Calculated properties

Task: estimate the HSE06 on r2SCAN geometries result for an O atom (neighbours Ga at 1.87 Å (which has 4 O), Zn at 2.19 Å (4 O), In at 2.31 Å (5 O), In at 2.35 Å (5 O); 2.79 Å from the defect) at an O vacancy (charge +2; the missing O was bonded to 3 In and 1 Zn; nearest metals In at 2.4 Å, In at 2.4 Å, In at 2.4 Å, Zn at 2.9 Å and In at 3.2 Å) in amorphous In-Ga-Zn oxide (In:Ga:Zn = 3:1:2) (remark: such values missed their lab check; a learned potential made the glass; the sign means little, as η is near 1).
Answer: ¹⁷O NMR quadrupolar coupling parameter C_Q 3.96 MHz and quadrupolar asymmetry 0.98

Task: estimate the r2SCAN+rVV10 result for Na single atom + V_Se(top) in free-standing GaSe monolayer (at the transition state for passing through).
Answer: E<sub>def</sub> of the sheet 1.96 eV

Q: What does ωB97M-V/SMD//B3LYP-D4 give for the aqueous cleavage of the Si-N bond of Si(OH)3-NHCH3 (a cluster model of SiCN) by OH⁻ (3 further explicit waters, etchant at 1 mol/L, associative path) (remark: this method missed its lab check; in ωB97M-V/SMD it lies below a neighboring minimum, so is no barrier from that side)?
A: The G<sub>rel</sub> of the 3rd TS (H transfer, T = 25 °C, zero at separated reactants) is -1.0 kJ mol⁻¹.

Task: estimate the B2GP-PLYP-D3(BJ)//ωB97X-D3(BJ) result for dissociative electron attachment to gas-phase WF<sub>2</sub>Cl<sub>4</sub> yielding WFCl<sub>4</sub>⁻ + F (remark: not checked against measurements).
Answer: thermochemical reaction threshold ΔE(0 K) 0.89 eV

Task: estimate the PBEsol on rescaled r2SCAN geometries (VASP) result for Mg on Ga's site at the coherent twin boundary on (111) in GaAs in F-43m (a rotation twin, charge -1) (remark: not checked against measurements; uncertain by about 0.005 eV from the potential step across the fault).
Answer: dopant segregation energy at the site closest to the fault plane, taken from the side of the polar fault with the lower dopant energy, negative values meaning segregation is favored -0.022 eV

Task: estimate the r2SCAN+rVV10 result for Ca-doped polar orthorhombic Hf<sub>0.5</sub>Zr<sub>0.5</sub>O<sub>2</sub> (Pca2₁) with Ca on 6.25% of cation sites and charge-compensating vacancies on 3.12% of O sites ((111) film at 0% biaxial strain, one quasi-random Hf15Zr15Ca2O62 cell, single domain, axis 1 the long one and 3 along the polarization as counted from fluorite) (remark: not checked against measurements).
Answer: stiffness matrix element C11 359 GPa, stiffness matrix element C22 372 GPa, stiffness matrix element C33 377 GPa, stiffness matrix element C23 127 GPa, stiffness matrix element C13 118 GPa and stiffness matrix element C12 147 GPa

Task: estimate the PBEsol + Landauer transport result for the C54 TiSi<sub>2</sub>(001)/N/C54 TiSi<sub>2</sub>(001) stack with an interfacial N coverage of 11.9 atoms/nm² (listed from the bottom up, close-packed rows parallel, with a the shortest axis and c the longest) (remark: the same calculation in r2SCAN missed its lab check on sharp joins of pure metals; an idealized interface).
Answer: specific resistance (resistance × area) 3.40 fΩ m², mean reflection coefficient for electrons 64.7 % and G/A (Landauer) 0.1901 ×10¹⁵ S/m²

Q: What does r2SCAN+rVV10//rev-vdW-DF2 give for CH<sub>3</sub>CH<sub>2</sub>C(O)CHCHCHCH* dissociation to CH<sub>3</sub>CH<sub>2</sub>C(O)CHCHCHC* + H* at the (0001) surface of ruthenium (remark: not checked against measurements)?
A: The surface reaction energy ΔE, each adsorbate in its own cell is -0.38 eV.

Task: estimate the LAK on r2SCAN geometries result for an O atom (bonded to 1 In and 2 Zn; 1.83 Å from the defect) at an O vacancy (charge +2; the missing O was bonded to 2 In, 1 Ga and 1 Zn; nearest metals In at 2.4 Å, In at 2.5 Å, Zn at 2.5 Å, Ga at 2.9 Å and Ga at 3.4 Å) in melt-quenched amorphous InGaZnO<sub>4</sub> (quench rate 3 K/ps) (remark: such values missed their lab check; a learned potential made the glass).
Answer: ¹⁷O NMR quadrupolar coupling parameter C_Q 5.02 MHz

Q: What does ωB97M-V/SMD//B3LYP-D4 give for the first transition state in the aqueous cleavage of the Si-O bond of Si(OH)2-O in the ring Si(OH)2O(Si(OH)2O) (a cluster model of strained SiO2) by F⁻ (3 further explicit waters, etchant at 1 mol/L, associative path; at this point: Si-F forms)?
A: The Si–O(leaving group) Wiberg bond index is 0.64, the partial charge on the central Si from IAO population analysis is 1.92 e, the IAO charge on the leaving O is -1.06 e and the Wiberg bond order (WBO) of the forming silicon–fluorine bond is 0.11.

Task: estimate the transition-state theory on r2SCAN+rVV10 result for the reaction [C4H6O2]H* + RuO4 → [C4H6O2]ORuO2(OH)* at a full inhibitor layer of butanoic acid (bound by nPrCOOH + OH* → C4H7O2* + H2O; 3.4 per nm²) on amorphous SiO<sub>2</sub> surface with an OH density of 4.1 nm⁻² (1.45 nm² cell, gas at 10 Pa) (remark: not checked against measurements; one patch of a glass that a learned potential made; the slab has a lower form; with estimated vibrations).
Answer: lg(r<sub>net</sub> / s⁻¹) per site, competing pathways excluded, T = 150 °C -5.1, lg(r<sub>net</sub> / s⁻¹) per site, competing pathways excluded, T = 250 °C -3.9 and lg(r<sub>net</sub> / s⁻¹) per site, competing pathways excluded, T = 350 °C -3.1

Task: estimate the HSE06 on r2SCAN+rVV10 geometries result for layered h-AlN (constrained flat) doped with 4.17 cat.% Be and with O on 4.17% of the anion sites (stress-free, one quasi-random Al46Be2N46O2 cell) (remark: not checked against measurements).
Answer: energy difference from the wurtzite phase, E − E<sub>wurtzite</sub> 221.9 meV per formula unit

Q: What does transition-state theory on r2SCAN+rVV10 give for the reaction Si-O + H2S → Si-SH + H-O of one molecule with one Si-O bond in organosilicate glass (SiCOH) with two methyl groups to three Si (modelled as Si27C18O45H54) (at one 1.64 Å bond picked for a low product, with the attacked Si bonded to 3 O and 1 C, and the leaving O to 2 Si at an angle of 134° to the bond) (remark: not checked against measurements; the glass is a bond-switching model; rough, as the saddle's unstable mode wasn't resolved; includes a lasting rearrangement of the glass; no tunnelling or back reaction)?
A: The decadic logarithm of the rate in s⁻¹, normalised per bond, with the dissolved molecules in equilibrium with 1 bar of gas at 400 °C is -9.4 and the decadic logarithm of the rate in s⁻¹, normalised per bond, with the dissolved molecules in equilibrium with 1 bar of gas at 900 °C is -3.1.

Q: What does HSE06-D3(BJ)//r2SCAN+rVV10 give for the reaction Sb (adatom) + Si (top layer) → Sb (top layer) + Si (adatom) (an adatom's exchange into the top layer) on bare Si(001)-2×1 surface (2.36 nm² cell) (remark: not checked against measurements; a bare dimer is flat rather than buckled in some state)?
A: The ΔE<sub>r</sub> to the product at the lowest-energy site found is -0.34 eV.

Task: estimate the r2SCAN+rVV10 result for the reaction [C2H5O]* + MoCl5 → Cl* + [C2H5O]MoCl4 at a full inhibitor layer of ethanol (bound by EtOH + OH* → C2H5O* + H2O; 5.9 per nm²), less one molecule per cell, on amorphous HfO<sub>2</sub> surface with an OH density of 6.7 nm⁻² (1.19 nm² cell) (remark: not checked against measurements; a structure isn't fully relaxed; from a constrained structure, not a true saddle; one patch of a glass that a learned potential made; the top may be a constrained point on the way into the layer).
Answer: transition-state level, with the zero of energy at the separated reactants -0.20 eV

Task: estimate the PBE0-D3(BJ) result for the gas-phase reaction ZrCp2H2 → ZrCp2H + H (remark: not checked against measurements).
Answer: enthalpy of bond dissociation at 298 K 276.4 kJ mol⁻¹ and reaction entropy at 298 K and 1 bar 129 J/(mol K)

Task: estimate the RPBE//rev-vdW-DF2 result for the dissociation of adsorbed NH into adsorbed H and N on Si-terminated hexagonal MoSi<sub>2</sub>(10-11).
Answer: energy barrier for the surface reaction from the adsorbed initial state 1.41 eV

Q: What does RPBE give for a Mo monomer on Os(0001) (remark: the same calculation in r2SCAN+rVV10 missed its lab check on barriers)?
A: The E<sub>a</sub> for hopping along the fast-diffusion direction is 0.582 eV.

Q: What does scalar-relativistic LDA give for an isolated pair of neutral Ge and W atoms (lowest electronic state found, relative to the separate atoms) (remark: not checked against measurements; lacks spin-orbit coupling, which matters here)?
A: The V(r = 1.6 Å) is 8.076 eV, the V(r = 1.8 Å) is 0.361 eV, the V(r = 2 Å) is -2.800 eV and the V(r = 2.2 Å) is -3.757 eV.

Task: estimate the r2SCAN+rVV10//rev-vdW-DF2 result for C<sub>2</sub>H<sub>4</sub> on the Si-terminated (110) surface of Mo<sub>5</sub>Si<sub>3</sub> (remark: the same calculation in rev-vdW-DF2 missed its lab check).
Answer: adsorption energy E<sub>ads</sub> (negative = bound) -1.62 eV and E<sub>f</sub> (vs. CH<sub>4</sub>(g), H<sub>2</sub>(g)) 1.00 eV

Q: What does LC-ωPBE-D3(BJ)/SMD//B3LYP-D4 with no outer waters give for the aqueous conversion of [MoO2F2(OH)2]³⁻ (distorted octahedral, doublet) to [MoO3F2]³⁻ (trigonal bipyramidal, doublet) (balanced by liquid water) (remark: not checked against measurements)?
A: The standard Gibbs energy change (ΔG°, 25 °C) is 22.2 kJ mol⁻¹.

Task: estimate the ωB97M-V//ωB97X-D3(BJ) result for the gas-phase dissociation Rh(acac)(C4H6) → Rh(C4H6) + acac (acac: acetylacetonato, ligand: butadiene) (remark: not checked against measurements).
Answer: energy required to break the bond at T = 0 K 4.23 eV

Task: estimate the r2SCAN+rVV10 on rev-vdW-DF2 geometries result for an ordered monolayer of the phosphonic acid C8H19O3P (R-PO(OH)2 → RPO3H* + ½ H2, R = octyl) on clean silver (111) surface (3.47 molecules per nm², 1 per cell) (remark: not checked against measurements).
Answer: energy change per molecule on reaction of the gas with the uncoated surface (negative if energy is released) -1.93 eV and work function of the bare surface 4.56 eV

Q: What does LDA give for La,Nb-codoped polar orthorhombic HfO<sub>2</sub> (Pca2₁) with 6.25% La and 6.25% Nb on the cation sites ((001) film at -2% biaxial strain, one quasi-random Hf28La2Nb2O64 cell, single domain, axis 1 the long one and 3 along the polarization as counted from fluorite) (remark: not checked against measurements)?
A: The piezoelectric modulus d<sub>33</sub>,f of a laterally clamped film along the surface normal is -2.78 pm/V.

Task: estimate the r2SCAN+rVV10 result for Li-Nb co-doped h-BN-like GaN (12.5% Li, 12.5% Nb of cation sites), constrained to be planar (stress-free, one quasi-random Ga36Li6Nb6N48 cell).
Answer: volume per cation site 22.59 Å³ and c/a ratio 1.391

Q: What does HSE06 ΔSCF on r2SCAN+rVV10 geometries give for a surface Al atom (bonded to 6 O; 0.7 Å below the adsorbate-free surface's top heavy atom) beside reacted HCOOH (split into CHO2 (on Al) and H (on O)) on clean (0001) face of Al<sub>2</sub>O<sub>3</sub> in the alpha phase (coverage 0.73 per nm²) (remark: its calibration, in a metal, may not carry over; other products may be lower)?
A: The Al 2p3/2 core-electron binding energy (CEBE) from the adsorbate-free substrate's vacuum level on a scale anchored to one measured line is 78.67 eV.

Task: estimate the transition-state theory on PBE0-D3(BJ) result for the gas-phase reaction GaI3 + H2O → GaI2(OH) + HI (remark: not checked against measurements; the saddle lies below the separated products; the barrier from the reactants' complex may be much higher).
Answer: log10 of the effective first-order rate constant in s⁻¹ for 100 Pa of coreactant at 200 °C -3.1, log10 of the effective first-order rate constant in s⁻¹ for 100 Pa of coreactant at 300 °C -1.9 and log10 of the effective first-order rate constant in s⁻¹ for 100 Pa of coreactant at 400 °C -1.1

Q: What does LAK on r2SCAN geometries give for a Zn atom (bonded to 4 O; 3.08 Å from the defect) at an O vacancy holding two H (charge 0; as two H on metals; the missing O was bonded to 4 Zn; nearest metals Zn at 1.9 Å, Zn at 2.0 Å, Zn at 2.1 Å, Zn at 2.1 Å and Zn at 3.7 Å) in amorphous oxide with a metal composition of In:Ga:Zn = 1:1:4 (remark: such values missed their lab check; a learned potential made the glass; includes a lasting rearrangement of the glass)?
A: The ⁶⁷Zn quadrupolar coupling constant C_Q is 14.7 MHz.

Q: What does r2SCAN with half a core hole give for an O atom (neighbours Ga at 1.85 Å (which has 4 O), Ga at 1.87 Å (4 O), Zn at 1.99 Å (3 O); 2.55 Å from the defect) at an O vacancy (charge 0; the missing O was bonded to 1 In, 2 Ga and 1 Zn; nearest metals In at 1.4 Å, Ga at 1.8 Å, Zn at 2.5 Å, Ga at 2.5 Å and Ga at 3.5 Å) in amorphous In-Ga-Zn oxide (In:Ga:Zn = 1:2:1) (1 eV broadening, energy scale calibrated to ZnO's measured peak) (remark: not checked against measurements; a learned potential made the glass)?
A: The O K-edge XAS peak cross-section (1st of 2 peaks) is 1.22 Mb and the σ<sub>abs</sub> at O K-edge peak 2 of 2 is 0.63 Mb.

Q: What does DD-PBE0 give for oxygen vacancy in amorphous In–Ga–Zn–O (In:Ga:Zn = 4:2:3) (168-atom sample no. 5) (remark: a learned potential made the glass; not checked against measurements)?
A: The defect level +2/0 below E<sub>C</sub> (positive = below the CBM), with each charge state at its minimum-energy site is 0.08 eV.

Q: What does harmonic transition-state theory on r2SCAN+rVV10//rev-vdW-DF2 give for the elementary step Al(CH<sub>3</sub>)<sub>2</sub>BrCl* → Al(CH<sub>3</sub>)BrCl* + CH<sub>3</sub>* on Al<sub>3</sub>Sc(111) with mixed Al/Sc termination (remark: the same calculation in rev-vdW-DF2 missed its lab check on barriers; only an estimate, as no saddle converged)?
A: The log10(k<sub>f</sub>/s⁻¹) at 200 °C is 5.3, the log10(k<sub>f</sub>/s⁻¹) at 300 °C is 6.4, the log10(k<sub>f</sub>/s⁻¹) at 400 °C is 7.2 and the log10 of the site-normalized backward rate constant in s⁻¹ at unit coverages, 300 °C is 3.3.

Q: What does r2SCAN + Boltzmann transport with a constant mean free path give for SrAu2 in Imma (r2SCAN structure, axes a < b < c) (remark: this method missed its lab check)?
A: The initial slope dρ_H/dB of the ordinary Hall resistivity for B ∥ a at 295 K (negative if electron-like) is -3.54 ×10⁻¹⁰ m³/C, the ordinary R<sub>H</sub> (B ∥ b, B → 0, 295 K) is -1.62 ×10⁻¹⁰ m³/C, the normal Hall coefficient at 295 K in a weak magnetic field parallel to c (negative for n-type conduction) is -3.93 ×10⁻¹⁰ m³/C and the orientation-averaged normal Hall coefficient at 295 K (low field, negative for n-type conduction) is -3.03 ×10⁻¹⁰ m³/C.